Relaxed structures from a DFT study of F on O's site next to Si on Y's site in Y2O3 (Ia-3)

They can include metastable forms, forms that only their symmetry keeps from distorting, and reference structures, such as a clean host or a free molecule. Many lattices were held, and may come from another functional. Learned potentials proposed many of the starting structures, and made any amorphous part.

A supercell with the defect (1 F, 47 O, 1 Si and 31 Y atoms), relaxed in r2SCAN:
80
Lattice="0 10.6089 0 0 0 -10.6089 -10.6089 0 0" pbc="T T T"
Y -2.648 2.328 -10.594
Y -7.952 8.309 -10.587
Y -5.279 0.019 -10.543
O -3.846 3.94 -9.578
O -1.515 9.223 -9.602
O -6.823 1.348 -9.514
O -9.12 6.682 -9.544
O -4.267 6.811 -9.258
O -1.044 1.465 -9.229
O -9.586 3.789 -9.246
O -6.721 4.209 -9.178
O -1.402 6.336 -9.151
O -6.363 9.113 -9.151
O -3.92 1.081 -9.07
O -9.25 9.569 -9.128
Y -0.065 7.98 -8.399
Y -5.338 2.653 -8.287
Y -8.271 5.265 -7.981
Y -3.017 5.3 -7.968
Y -7.622 10.576 -7.929
Y -2.333 10.598 -7.947
Y -0.004 2.636 -7.62
Y -5.326 7.891 -7.605
O -6.531 6.148 -7.069
O -9.219 1.033 -6.799
O -1.411 4.214 -6.816
F -9.81 6.642 -6.803
O -3.968 9.567 -6.765
O -4.308 3.807 -6.684
O -1.029 9.075 -6.726
O -6.356 1.409 -6.644
O -9.116 3.92 -6.354
O -1.481 1.325 -6.332
O -3.806 6.679 -6.345
O -6.908 9.021 -6.203
Y -5.394 5.332 -5.392
Y -10.581 10.558 -5.352
Y -7.942 2.315 -5.291
Y -2.692 2.977 -5.323
Y -2.631 8.284 -5.317
Y -0.021 5.217 -5.232
Y -5.301 10.592 -5.168
Si -7.299 8.573 -4.613
O -8.947 8.958 -4.425
O -6.817 3.995 -4.273
O -1.522 6.651 -4.294
O -3.798 1.367 -4.217
O -6.693 7.034 -4.195
O -9.537 1.394 -3.943
O -1.084 3.741 -3.939
O -3.949 4.296 -3.86
O -4.124 9.092 -3.894
O -6.666 1.199 -3.753
O -1.28 9.554 -3.825
O -9.477 6.094 -3.618
Y -5.284 2.719 -2.964
Y -10.579 7.865 -3.013
Y -7.698 5.33 -2.698
Y -2.344 5.308 -2.674
Y -8.189 10.575 -2.66
Y -2.94 0.001 -2.639
Y -10.593 2.621 -2.329
Y -5.38 8.103 -2.343
O -3.987 6.375 -1.556
O -1.359 1.053 -1.486
O -9.224 4.205 -1.476
O -6.367 3.845 -1.39
O -1.076 6.798 -1.39
O -9.525 9.089 -1.427
O -4.24 1.508 -1.348
O -6.674 9.642 -1.329
O -9.098 1.342 -1.064
O -1.499 3.923 -1.066
O -6.832 6.734 -1.133
O -3.839 9.251 -1.049
Y -10.594 0.001 -0.037
Y -7.962 2.969 -0.021
Y -5.345 5.329 -0.028
Y -0.004 5.285 -0.026
Y -2.696 7.601 -0.047

A supercell with the defect (1 F, 47 O, 1 Si and 31 Y atoms), relaxed in HSE06:
80
Lattice="0 10.6089 0 0 0 -10.6089 -10.6089 0 0" pbc="T T T"
Y -2.65 2.324 -10.595
Y -7.956 8.311 -10.587
Y -5.281 0.017 -10.543
O -3.849 3.939 -9.575
O -1.516 9.225 -9.597
O -6.819 1.349 -9.515
O -9.126 6.682 -9.546
O -4.264 6.809 -9.258
O -1.048 1.468 -9.23
O -9.58 3.79 -9.247
O -6.72 4.205 -9.188
O -1.406 6.34 -9.158
O -3.922 1.079 -9.073
O -6.367 9.116 -9.142
O -9.251 9.568 -9.132
Y -0.071 7.983 -8.406
Y -5.336 2.653 -8.293
Y -8.27 5.26 -7.989
Y -3.018 5.299 -7.97
Y -7.621 10.582 -7.932
Y -2.332 10.6 -7.946
Y -0.004 2.639 -7.619
Y -5.326 7.886 -7.602
O -6.525 6.135 -7.081
O -9.22 1.036 -6.797
O -1.412 4.213 -6.813
F -9.826 6.626 -6.822
O -3.964 9.564 -6.76
O -4.3 3.803 -6.686
O -1.033 9.078 -6.727
O -6.361 1.406 -6.645
O -9.117 3.921 -6.356
O -1.475 1.328 -6.336
O -3.809 6.676 -6.346
O -6.897 9.025 -6.192
Y -5.393 5.323 -5.403
Y -10.586 10.563 -5.353
Y -7.945 2.311 -5.29
Y -2.689 2.98 -5.321
Y -2.633 8.286 -5.315
Y -0.023 5.216 -5.228
Y -5.3 10.593 -5.165
Si -7.294 8.579 -4.607
O -8.939 8.966 -4.416
O -6.817 3.997 -4.271
O -1.522 6.652 -4.287
O -3.801 1.368 -4.217
O -6.683 7.044 -4.192
O -9.538 1.388 -3.941
O -1.08 3.742 -3.939
O -3.946 4.29 -3.862
O -4.124 9.097 -3.892
O -6.669 1.204 -3.754
O -1.285 9.553 -3.831
O -9.481 6.096 -3.618
Y -5.287 2.721 -2.967
Y -10.581 7.863 -3.014
Y -7.702 5.332 -2.698
Y -2.342 5.307 -2.672
Y -8.187 10.576 -2.657
Y -2.945 0.002 -2.639
Y -10.594 2.619 -2.324
Y -5.382 8.109 -2.339
O -3.981 6.373 -1.551
O -1.362 1.053 -1.484
O -9.224 4.204 -1.474
O -6.366 3.849 -1.393
O -1.076 6.796 -1.389
O -9.527 9.091 -1.426
O -4.242 1.506 -1.349
O -6.676 9.636 -1.323
O -9.103 1.345 -1.062
O -1.496 3.922 -1.065
O -6.83 6.734 -1.133
O -3.845 9.251 -1.051
Y -10.595 0.004 -0.036
Y -7.96 2.973 -0.024
Y -5.344 5.329 -0.031
Y -0.006 5.285 -0.026
Y -2.697 7.599 -0.047

A supercell with the defect (1 F, 47 O, 1 Si and 31 Y atoms), relaxed in PBEsol:
80
Lattice="0 10.6089 0 0 0 -10.6089 -10.6089 0 0" pbc="T T T"
Y -2.65 2.321 -10.596
Y -7.955 8.313 -10.589
Y -5.281 0.017 -10.546
O -3.852 3.937 -9.576
O -1.511 9.223 -9.599
O -6.815 1.349 -9.515
O -9.129 6.683 -9.545
O -4.265 6.801 -9.256
O -1.048 1.465 -9.228
O -9.58 3.794 -9.246
O -6.721 4.203 -9.182
O -1.407 6.339 -9.159
O -6.366 9.119 -9.151
O -3.919 1.081 -9.079
O -9.248 9.569 -9.134
Y -0.071 7.982 -8.407
Y -5.335 2.653 -8.295
Y -8.275 5.262 -7.987
Y -3.021 5.298 -7.969
Y -7.617 10.583 -7.933
Y -2.327 10.6 -7.947
Y -0.005 2.639 -7.614
Y -5.323 7.888 -7.605
O -6.526 6.143 -7.075
O -9.218 1.038 -6.794
O -1.415 4.208 -6.807
F -9.833 6.621 -6.822
O -3.962 9.565 -6.762
O -4.302 3.81 -6.687
O -1.032 9.085 -6.728
O -6.36 1.411 -6.649
O -9.122 3.92 -6.357
O -1.473 1.327 -6.333
O -3.809 6.679 -6.348
O -6.896 9.031 -6.208
Y -5.39 5.326 -5.401
Y -10.586 10.566 -5.351
Y -7.945 2.309 -5.293
Y -2.692 2.983 -5.32
Y -2.632 8.291 -5.317
Y -0.024 5.215 -5.225
Y -5.297 10.595 -5.172
Si -7.283 8.582 -4.601
O -8.945 8.978 -4.402
O -6.811 3.993 -4.269
O -1.519 6.653 -4.286
O -3.805 1.371 -4.213
O -6.677 7.026 -4.182
O -9.537 1.395 -3.94
O -1.087 3.748 -3.936
O -3.946 4.289 -3.862
O -4.124 9.103 -3.894
O -6.67 1.195 -3.763
O -1.284 9.553 -3.831
O -9.477 6.099 -3.617
Y -5.289 2.718 -2.972
Y -10.583 7.865 -3.012
Y -7.694 5.33 -2.697
Y -2.339 5.306 -2.671
Y -8.197 10.579 -2.657
Y -2.949 0.003 -2.639
Y -10.595 2.622 -2.321
Y -5.376 8.105 -2.334
O -1.362 1.055 -1.481
O -9.223 4.202 -1.472
O -3.98 6.373 -1.544
O -4.24 1.5 -1.351
O -6.371 3.846 -1.391
O -1.079 6.791 -1.391
O -9.526 9.097 -1.424
O -6.677 9.635 -1.33
O -9.107 1.346 -1.064
O -1.491 3.92 -1.066
O -6.824 6.732 -1.134
O -3.845 9.248 -1.052
Y -10.595 0.004 -0.035
Y -7.962 2.975 -0.022
Y -5.345 5.326 -0.03
Y -0.005 5.285 -0.026
Y -2.696 7.595 -0.046

A supercell with the defect (1 F, 47 O, 1 Si and 31 Y atoms), relaxed in RPBE:
80
Lattice="0 10.6089 0 0 0 -10.6089 -10.6089 0 0" pbc="T T T"
Y -2.648 2.328 -10.594
Y -7.954 8.306 -10.589
Y -5.279 0.016 -10.546
O -3.84 3.943 -9.583
O -1.522 9.225 -9.602
O -6.828 1.342 -9.518
O -9.115 6.679 -9.545
O -4.27 6.815 -9.262
O -1.04 1.474 -9.232
O -9.587 3.784 -9.248
O -6.718 4.208 -9.17
O -6.358 9.105 -9.159
O -3.923 1.076 -9.065
O -1.397 6.33 -9.14
O -9.252 9.573 -9.121
Y -0.064 7.981 -8.396
Y -5.338 2.651 -8.286
Y -8.265 5.269 -7.978
Y -3.015 5.298 -7.967
Y -7.622 10.575 -7.931
Y -2.334 10.598 -7.947
Y -0.003 2.639 -7.621
Y -5.324 7.89 -7.608
O -6.524 6.144 -7.071
O -9.221 1.033 -6.806
O -1.406 4.219 -6.821
F -9.77 6.688 -6.768
O -3.973 9.573 -6.774
O -4.308 3.797 -6.679
O -1.027 9.07 -6.722
O -6.352 1.417 -6.642
O -9.108 3.928 -6.351
O -1.486 1.322 -6.326
O -3.796 6.675 -6.34
O -6.926 9.019 -6.225
Y -5.391 5.331 -5.391
Y -10.583 10.559 -5.353
Y -7.943 2.315 -5.292
Y -2.69 2.975 -5.323
Y -2.631 8.284 -5.319
Y -0.017 5.22 -5.23
Y -5.303 10.59 -5.17
Si -7.298 8.579 -4.615
O -8.961 8.962 -4.428
O -6.822 3.996 -4.275
O -1.529 6.649 -4.296
O -3.795 1.361 -4.222
O -6.683 7.028 -4.192
O -9.544 1.403 -3.946
O -1.076 3.734 -3.944
O -3.95 4.297 -3.851
O -4.13 9.081 -3.899
O -1.28 9.562 -3.817
O -6.669 1.193 -3.746
O -9.477 6.095 -3.613
Y -5.284 2.717 -2.963
Y -10.582 7.866 -3.011
Y -7.698 5.327 -2.697
Y -2.344 5.307 -2.672
Y -8.195 10.572 -2.664
Y -2.941 10.607 -2.641
Y -10.592 2.619 -2.329
Y -5.383 8.098 -2.347
O -3.992 6.369 -1.565
O -1.358 1.048 -1.493
O -9.224 4.203 -1.48
O -6.362 3.834 -1.385
O -1.074 6.804 -1.384
O -9.533 9.081 -1.422
O -4.246 1.512 -1.347
O -6.673 9.641 -1.342
O -9.093 1.336 -1.06
O -1.503 3.926 -1.061
O -6.839 6.726 -1.129
O -3.835 9.249 -1.048
Y -10.595 0 -0.036
Y -7.961 2.965 -0.019
Y -5.345 5.327 -0.029
Y -0.003 5.285 -0.024
Y -2.696 7.601 -0.046
